Simulation summary

crystal; space group; method; density of states within about 0.4 eV of the Fermi energy [states/eV per atom]
Nb3V2N5; P-6m2; r²SCAN+D3(BJ); 0.170